[r2SCAN meta-GGA] diamond cubic Si in Fd-3m, Al on Si's site next to interstitial F, charge 0 (remark: such values missed their lab check; one k-point can split like atoms by about 0.3 eV; the frozen core may make Si's shifts 10 to 20% too large): Si 2p XPS binding energy shift from the pristine host (initial-state approximation, one atom 4.4 Å away from the defect center) = 0.10 eV
[LDA on r2SCAN+rVV10 geometries] Al substituting for Zr paired with an O vacancy at the 180° domain wall on (100) in polar orthorhombic (Pca2₁) ZrO₂, with the tetragonal pattern reversed and the polar layers in register, charge +1, defect at (0, 0, 0) and (-0.25, -0.25, 0.25) of the non-polar parent's cell, 3-fold O site, one defect per 51 Å² of wall, wall moving with oxygen crossing the cation plane (remark: not checked against measurements; the wall slides freely from some places; uncorrected for its images' field, which can attract the wall): overall energy barrier for the domain wall to pass the defect, easier direction = 0.874 eV, maximum cumulative energy rise as the domain wall passes the defect, harder direction = 0.970 eV
[r2SCAN+rVV10] a free-standing (001) film of 7 cation layers cut from tetragonal (P42/nmc) HfO2, indexed on a 3.6 × 3.6 × 5.2 Å cell, bare (remark: this method missed its lab check): bulk-referenced out-of-plane strain between cation planes 1 and 2 (labeled from the surface, two-face average) = 1.9 %, bulk-referenced out-of-plane strain between cation planes 2 and 3 (labeled from the surface, two-face average) = 0.8 %, bulk-referenced out-of-plane strain between cation planes 3 and 4 (labeled from the surface, two-face average) = 0.5 %
[r2SCAN meta-GGA] amorphous InGaZnO4 of low density (5.53 g/cm³), Ga atom (bonded to 4 O; 3.01 Å from the defect) at interstitial H (charge -1; as a hydroxyl; nearest metals Ga at 2.3 Å, Ga at 2.4 Å, Ga at 3.0 Å, Ga at 3.0 Å and Ga at 3.1 Å) (remark: such values missed their lab check; a learned potential made the glass; metals trap two of the electrons, and in HSE06 such forms are almost never as stable as charge +1; includes a lasting rearrangement of the glass): ⁷¹Ga quadrupole coupling constant (C_Q) = -14.0 MHz, quadrupolar asymmetry parameter ηQ = 0.66
[HSE06 (relaxed in HSE06)] an interstitial N2 molecule in amorphous In-Zn oxide (In:Zn = 1:5), at a site beside a void where it rests at charge 0 as an N2 molecule, with N bonded to Zn at 2.33 Å, Zn at 2.47 Å, and N bonded to Zn at 2.40 Å, Zn at 2.45 Å, Fermi level at the conduction band minimum, against N2 gas (remark: a learned potential made the glass; not checked against measurements; without dispersion; one site in one model): formation energy in charge state 0 = 2.58 eV
[LAK on r2SCAN geometries] amorphous ternary oxide containing gallium and zinc in a mole ratio of 1 to 5, O atom (neighbours Ga at 1.88 Å (which has 3 O), Zn at 2.03 Å (4 O), Zn at 2.04 Å (4 O), Zn at 2.10 Å (4 O); 3.47 Å from the defect) at an O vacancy holding one H (charge 0; as H on metal; the missing O was bonded to 1 Ga and 3 Zn; nearest metals Ga at 1.7 Å, Zn at 2.0 Å, Zn at 2.0 Å, Zn at 2.2 Å and Zn at 3.1 Å) (remark: a learned potential made the glass; this form is never the stable one in HSE06): local s spin magnetization inside the PAW sphere = 0.005 electrons, p component of the local spin magnetization in the PAW sphere = 0.060 electrons
[HSE06 hybrid DFT] β-Si3N4 in P63/m, C on Si's site next to a vacancy of Si, charge 0, spin 1, about C1 symmetry, nucleus: N with 1 N at 1.37 Å and 2 Si at 1.84 to 1.85 Å, 3.12 Å from the atom with the most spin (remark: the ground state is unsure): integrated p spin density inside the atomic PAW sphere = 0.316 electrons
[HSE06 hybrid DFT] an O vacancy near the interface of HfO2/SiO2 on Si(001), 2.1 Å into the amorphous SiO2 from interface 2, the first interface of SiO2 with HfO2, at a site bonded to 2 Si (remark: one site in one model; includes a wider rearrangement of the stack; not converged with the cell's size; this method missed its lab check): Hubbard U of the defect level, U_eff, with q = +1 as the middle charge state = -0.83 eV
[r2SCAN ΔSCF on r2SCAN+rVV10 geometries] hydroxylated rutile SnO2(110), with 4.7 terminal OH and 4.7 bridging OH per nm², Cl atom (in ClMoO2; bonded to Mo) of the adsorbed product of the step O-H* + MoO2Cl2 → O-MoO2Cl* + HCl, coverage = 0.78/nm2 (remark: its lab check passed, but had no case like this; the product may have lower forms): Cl 2p3/2 binding energy (referenced to the vacuum level of the adsorbate-free surface, calibrated to one measured line) = 204.28 eV
[r2SCAN+rVV10] polar orthorhombic (Pca21) HfO2 with Gd on 3.12% of the cation sites and Nb on 3.12% of the cation sites, stress-free, one quasi-random Hf30GdNbO64 cell, uniform polarization reversal with the polar and spacer layers swapping roles (remark: not checked against measurements): energy of the switched state relative to the initial state, with the dopant sites unchanged = 0.5 meV per formula unit, switched charge density along c divided by two (Ps) = 53.9 μC/cm2
[RPBE//r2SCAN+rVV10] α-cristobalite SiO2(101) with 4.9 F per nm², etch step (*O)SiF3 + H(g) → *OH + SiF3(g) (H• breaking the last Si-O back bond, from the O side; once the site has reacted with 2 HF), 1.63 nm² cell (remark: not checked against measurements): ΔE_ads prior to reaction (< 0 when bound) = 0.10 eV, overall reaction energy (isolated reactants to isolated products) = 0.24 eV, reaction energy E_rxn (separated reactants to separated products, best of the sites sampled) = 0.09 eV, energy change on forming the adsorbed products from the separated reactants = 0.33 eV
[GGA-PBEsol] hcp ruthenium metal in P6₃/mmc, No. 194, migration of the Pd_{Ru}–Va_{Ru} pair, path: the lowest for long-range travel: activation barrier for hopping = 2.50 eV
[HSE06 hybrid DFT] wurtzite aluminum nitride in P6₃mc, No. 186, Si_{N}, q = +2, S = 3/2, approximately C_3v symmetry (remark: such values missed their lab check; not corrected for spin contamination; values under 150 MHz may be the supercell's): ZFS parameter D (spin-spin only) = -76 MHz, spin-spin ZFS parameter abs(ESS) = 0.00 MHz
[r2SCAN meta-GGA] amorphous multicomponent oxide with In, Ga and Zn cations in a mole ratio of 2:2:1, O atom (of a hydroxyl; neighbours Zn at 2.09 Å (which has 4 O), In at 2.16 Å (6 O), Zn at 2.18 Å (6 O); H at 0.977 Å; 0.98 Å from the defect) at interstitial H (charge +1; as a hydroxyl; nearest metals Zn at 2.4 Å, Zn at 2.6 Å, In at 2.7 Å, In at 2.7 Å and In at 2.8 Å) (remark: such values missed their lab check; a learned potential made the glass): oxygen-17 quadrupolar coupling C_Q = -5.54 MHz, quadrupolar asymmetry parameter ηQ = 0.56
[r2SCAN meta-GGA] bcc Mo(211) under a thin melt-quenched Ru layer, layer loading 33 atoms per square nanometre, mean of 2 model structures, 146 Å² cell in plane (remark: not checked against measurements; a learned potential made the layer; so thin a layer can crystallize, which makes the result depend on the cell; the samples are probably one ordered structure): k∥-conserving fraction of electron reflection = 0.54, fraction of electrons reflected into a different band = 0.36
[scalar-relativistic CCSD(T)] free pair of neutral fluorine and silicon atoms, lowest-energy state found, with respect to the isolated atoms (remark: not checked against measurements): two-body interaction energy at 0.8 Å separation = 73.62 eV, two-body interaction energy at 0.9 Å separation = 38.33 eV, two-body interaction energy at 1 Å separation = 18.03 eV, two-body interaction energy at 1.1 Å separation = 6.545 eV, two-body interaction energy at 1.2 Å separation = 0.153 eV, two-body interaction energy at 1.3 Å separation = -3.294 eV
[ωB97M-V/SMD//B3LYP-D4 with 12 explicit outer waters] [Zn(C₂H₄NO₂)₂(H₂O)₂]⁰(aq), octahedral, singlet, ligand bound by 2 amine N and 2 carboxyl O; ligand, in any protonation state: glycinate: total intrinsic atomic orbital (IAO) charge on the outer waters = -0.13 e
[HSE06 + Boltzmann transport with a constant mean free path] K₄Au₇Ge₂ in R3̄m, No. 166, geometry optimized at the r²SCAN level (remark: the same calculation in r2SCAN missed its lab check): Hall carrier density at 295 K from the absolute value of the average Hall coefficient = 0.493 ×10²² cm⁻³, Hall-effect mobility at 295 K per nm of carrier mean free path = 2.76 cm²/Vs
[PBEsol ΔSCF on r2SCAN geometries] HfZrO4 in Pc, F on O's site next to F on O's site, polar orthorhombic phase, Hf and Zr in alternate (001) planes, charge -2, on the O site with 2 Zr at 2.04 to 2.16 Å and 1 Hf at 2.13 Å and the O site with 2 Zr at 2.03 to 2.16 Å and 1 Hf at 2.13 Å, atom: F with 1 Hf at 2.10 Å, 2 Zr at 2.12 to 2.31 Å, 4 O at 2.45 to 2.72 Å and 1 F at 2.53 Å, part of the defect (remark: such values missed their lab check, which had only other elements): F 1s core-level binding energy shift relative to substitutional F on the O site in charge state +1 = -0.50 eV
[scalar-relativistic ωB97M-V] free pair of neutral tin and cesium atoms, lowest-energy state found, with respect to the isolated atoms (remark: not checked against measurements): two-body interaction energy at 1.4 Å separation = 69.07 eV, two-body interaction energy at 1.5 Å separation = 48.91 eV, two-body interaction energy at 1.6 Å separation = 34.69 eV, two-body interaction energy at 1.8 Å separation = 17.35 eV, two-body interaction energy at 2 Å separation = 8.498 eV, two-body interaction energy at 2.2 Å separation = 3.964 eV
[r2SCAN+rVV10//rev-vdW-DF2] SiClI₂_ads → SiClI_ads + I_ads on silicon-terminated NbSi₂(101̄2) (remark: not checked against measurements): reaction energy E_rxn, non-interacting separate adsorbates = -0.64 eV
[rev-vdW-DF2] surface reaction AlH(CH₃)₂* + TiF₄* → AlH(CH₃)₂F* + TiF₃* on the Al-terminated γ-TiAl(110) surface: transition-state Ti–F bond length for the bond being broken = 2.33 angstrom, aluminum-fluorine distance in the activated complex (bond being formed) = 2.03 angstrom, absolute value of the transition-state imaginary frequency, frozen slab = 66 1/cm, net adsorbate charge at the transition state from Bader analysis = -2.34 e, ΔZPE‡ (forward) = 0.01 eV
[rev-vdW-DF2] IrCl(CO)₂(ads) → Ir(CO)₂(ads) + Cl(ads) on the Ir(111) surface (remark: this method missed its lab check): activation energy from the adsorbed reactant = 0.33 eV
[r2SCAN + dilute-defect thermodynamics] pentamolybdenum trisilicide (Mo₅Si₃) in I4/mcm, No. 140, 0.2 at% Mo above stoichiometry (remark: this method missed its lab check on diffusion in compounds; a lower path may exist): effective diffusion activation energy parallel to c at 300 °C, divacancy mechanism, including formation and migration terms = 4.39 eV
[HSE06-D3(BJ)//r2SCAN+rVV10] AlF₃ bulk in R-3c, etch reaction AlF3(s) + 2 pyridine(g) → AlF3(py)2(g) (py = pyridine) (remark: only r2SCAN+rVV10 has a lab check's verdict): ΔE_overall per atom removed = 0.40 eV
[harmonic transition-state theory on r2SCAN+rVV10//rev-vdW-DF2] conversion of adsorbed cyclo[CCHCHCHCHCH] to adsorbed CHCHCHCHCCH on TiN(100) terminated by both N and Ti (remark: the same calculation in rev-vdW-DF2 missed its lab check on barriers): base-10 logarithm of the forward reaction rate constant in s⁻¹ at 200 °C = -15.0, base-10 logarithm of the forward reaction rate constant in s⁻¹ at 300 °C = -10.1, base-10 logarithm of the forward reaction rate constant in s⁻¹ at 400 °C = -6.7, decadic logarithm of the backward rate coefficient in s⁻¹ at 300 °C = 6.2
[RPBE] isolated Al adatom at the B-type step (triangular microfacet) on Cu(111) (remark: the same calculation in r2SCAN+rVV10 missed its lab check on metal adatoms; the adatom is metastable, as it's lower once it enters or rearranges the surface): step-foot adsorption energy, E_ads = E(slab+atom) − E(slab) − E(atom) = -3.462 eV
[r2SCAN+rVV10] rutile TiO2 with 1 Zr for Ti in 8 formula units, (110) film clamped to the lattice of RuO2, space group P1, the ideal rutile cell's axes a ≤ b (remark: not checked against measurements; functionals give different space groups; for one orientation of the dopants; undoped rutile TiO2 comes out much too soft; includes local shifts around the defects): average a-axis polar displacement of titanium atoms = 0.016 angstrom, average Ti polar off-centering along b = 0.009 angstrom, c component of the average Ti polar displacement = 0.018 angstrom
[r2SCAN ΔSCF] amorphous multicomponent oxide with In, Ga and Zn cations in a mole ratio of 1:1:2, Zn atom (neighbours O at 1.87, 1.91 and 1.99 Å; H at 1.74 Å; nearest metal Ga at 2.98 Å; 1.74 Å from the defect) at an O vacancy holding two H (charge +2; as one H on metal and a hydroxyl; the missing O was bonded to 2 In and 2 Zn; nearest metals Zn at 1.8 Å, In at 2.1 Å, In at 2.4 Å, Zn at 3.0 Å and Ga at 3.4 Å) (remark: not checked against measurements; a learned potential made the glass; without the cell's charged background, about 0.2 eV higher per unit of positive charge): Zn 2p core-level shift (CLS) from the mean Zn binding energy in the pristine film = 0.01 eV
[r2SCAN-D4//PBE0-D3(BJ)] gas-phase reaction SbH2(NEt2) → SbH2(NHEt) + C2H4 (remark: not checked against measurements): ΔH(298 K) of reaction = 74.8 kJ/mol
[rev-vdW-DF2] bare monoclinic ZrO2(-111), ordered monolayer of the carboxylic acid C7H6O2 (R-COOH → RCOO* + H*, R = phenyl, H* on a surface anion), 4.51 molecules per nm², 2 per cell: average number of bonds formed with the substrate = 1.5 per molecule, mean bonding distance between oxygen in the molecule and zirconium in the surface = 2.21 angstrom
[r2SCAN-D4//ωB97X-D3(BJ)] the gas-phase abstraction Ni(tmeda)Cl2 + CH3 → Ni(tmeda)Cl + CH3Cl, tmeda: tetramethylethylenediamine (remark: the same calculation in ωB97M-V missed its lab check on transition metals' reaction enthalpies): molar reaction enthalpy ΔrH at T = 298 K = 29.8 kJ/mol